Calculated properties

According to PBEsol on HSE06 geometries, Cl replacing C paired with a F interstitial in 4H-SiC in P6₃mc (4H polytype, charge +1, spin 1/2, on the hexagonal site of C, about C1 symmetry, nucleus: Si with 4 C at 1.87 to 1.91 Å, 3.13 Å from the atom with the most spin) (remark: the isotropic part lacks core polarization) has an isotropic hyperfine interaction with the ²⁹Si nucleus of -30.6 MHz and a ²⁹Si anisotropic hyperfine parameter b (with A∥ = a + 2b) of -1.98 MHz.